* Ca2Pd4ZnGe3 (P-4m2): r2SCAN meta-GGA lattice parameter along the a axis 4.298 Å, cell parameter along the c axis 10.12 Å
* triclinic Sn<sub>5</sub>TeSe<sub>5</sub> (No. 2): r2SCAN meta-GGA lattice parameter along the a axis 5.957 Å, cell length b 7.192 Å, cell parameter along the c axis 8.528 Å
* Au5Cu3 (Cmmm): r2SCAN meta-GGA (remark: doubtful: the k-mesh, or the interpolation on it, may be too coarse) lattice parameter along the a axis 7.670 Å, cell length b 8.073 Å, cell parameter along the c axis 3.976 Å
* monoclinic Sc<sub>6</sub>Sb<sub>3</sub>AsSe<sub>2</sub> (No. 12): r2SCAN meta-GGA lattice parameter along the a axis 6.935 Å, cell length b 12.00 Å, cell parameter along the c axis 6.986 Å, D<sub>calc</sub> 5.253 g cm⁻³, avg. NN distance r<sub>NN</sub> 2.784 Å, β angle of the conventional unit cell 109.3 degrees
* tetragonal Mn<sub>3</sub>Nb<sub>2</sub>Ta (No. 123): r2SCAN meta-GGA lattice parameter along the a axis 3.049 Å, cell parameter along the c axis 9.152 Å
* orthorhombic Ga<sub>2</sub>Ta<sub>3</sub>Zr (No. 42): r2SCAN meta-GGA lattice parameter along the a axis 5.166 Å, cell length b 9.071 Å, cell parameter along the c axis 8.953 Å, D<sub>calc</sub> 12.25 g cm⁻³, avg. NN distance r<sub>NN</sub> 2.679 Å, shortest interatomic contact 2.583 Å
* FrAt (Pm-3m): HSE06 hybrid DFT lattice parameter along the a axis 4.804 Å, D<sub>calc</sub> 6.487 g cm⁻³, avg. NN distance r<sub>NN</sub> 4.160 Å, shortest interatomic contact 4.160 Å
* Sn3GeO5 (P21): HSE06 hybrid DFT lattice parameter along the a axis 5.430 Å, cell length b 10.12 Å, cell parameter along the c axis 5.521 Å
* hexagonal CrLiRbO<sub>4</sub> (No. 173), N<sub>O</sub> (5-fold site), 1 out of 24: r2SCAN meta-GGA lattice parameter along the a axis 5.377 Å, cell parameter along the c axis 9.201 Å, mean nearest-neighbor distance d<sub>NN</sub> of the dopant site 1.674 Å, relative change in mean atomic volume 0.592 %
* HgZnTe2 (P2): r2SCAN meta-GGA lattice parameter along the a axis 6.363 Å, cell length b 6.347 Å, cell parameter along the c axis 9.962 Å
* luzonite (Cu<sub>3</sub>AsS<sub>4</sub>), Co<sub>Cu</sub> (site 1 of 2), 1 out of 15: r2SCAN meta-GGA lattice parameter along the a axis 5.282 Å, cell parameter along the c axis 10.40 Å, mean dopant–neighbour distance over the 4 closest atoms 2.124 Å, relative change in mean atomic volume 0.126 %
* tetragonal NbBe<sub>12</sub> (No. 139): r2SCAN meta-GGA lattice parameter along the a axis 7.332 Å, cell parameter along the c axis 4.187 Å; vs observed: a = 7.376, c = 4.258 Å (ThMn12 type)
* VW2GeSi5 (I4mm): r2SCAN meta-GGA lattice parameter along the a axis 3.201 Å, cell parameter along the c axis 23.59 Å
* rock-salt LaSe (Fm-3m): r2SCAN meta-GGA lattice parameter along the a axis 6.107 Å, D<sub>calc</sub> 6.353 g cm⁻³, avg. NN distance r<sub>NN</sub> 3.054 Å, average distance from Se to its 6 nearest neighbors 3.054 Å; vs observed: a = 6.06 Å (rock-salt)
* cubic platinum pernitride (No. 205), Y<sub>Pt</sub>, 1 out of 8: r2SCAN meta-GGA lattice parameter along the a axis 4.917 Å, mean dopant–neighbour distance over the 6 closest atoms 2.280 Å, relative change in mean atomic volume 5.630 %
* hexagonal NiRh<sub>3</sub>Ru<sub>4</sub> (No. 187): DFT (PBEsol) lattice parameter along the a axis 2.682 Å, cell parameter along the c axis 16.83 Å
* orthorhombic AlAuLa (No. 44): r2SCAN meta-GGA lattice parameter along the a axis 4.649 Å, cell length b 7.717 Å, cell parameter along the c axis 7.917 Å
* cubic yttrium hexaboride (No. 221), C<sub>B</sub>, 1 out of 24: r2SCAN meta-GGA lattice parameter along the a axis 4.079 Å, mean dopant–neighbour distance over the 5 closest atoms 1.652 Å, relative change in mean atomic volume -0.755 %
* orthorhombic Sn<sub>5</sub>Ba<sub>3</sub> (No. 63), Ca<sub>Ba</sub> (10-fold site), 1 out of 12: r2SCAN meta-GGA lattice parameter along the a axis 11.06 Å, cell length b 9.066 Å, cell parameter along the c axis 11.18 Å, mean dopant–neighbour distance over the 10 closest atoms 3.606 Å, relative change in mean atomic volume -1.526 %
* hexagonal NiY<sub>2</sub>Ge<sub>3</sub> (No. 191): DFT (PBEsol) lattice parameter along the a axis 8.129 Å, cell parameter along the c axis 3.999 Å, D<sub>calc</sub> 6.594 g cm⁻³, avg. NN distance r<sub>NN</sub> 2.528 Å, average distance from Y to its 12 nearest neighbors 3.084 Å
* tetragonal AgPd<sub>2</sub>Ca<sub>3</sub> (No. 123): r2SCAN meta-GGA lattice parameter along the a axis 3.549 Å, cell parameter along the c axis 10.81 Å
* tetragonal Hg<sub>8</sub>SeTe<sub>7</sub> (No. 111), Sb<sub>Te</sub> (site 2 of 4), 1 out of 14: r2SCAN meta-GGA lattice parameter along the a axis 6.490 Å, cell parameter along the c axis 13.14 Å, mean dopant–neighbour distance over the 4 closest atoms 2.729 Å, relative change in mean atomic volume -0.413 %
* trigonal RuSc<sub>6</sub>Te<sub>2</sub> (No. 157), Hf<sub>Sc</sub> (11-fold site), 1 out of 18: r2SCAN meta-GGA lattice parameter along the a axis 7.768 Å, cell parameter along the c axis 3.821 Å, mean dopant–neighbour distance over the 11 closest atoms 3.177 Å, relative change in mean atomic volume -0.379 %
* cubic MoFr<sub>2</sub>Cl<sub>6</sub> (No. 225): r2SCAN meta-GGA lattice parameter along the a axis 10.53 Å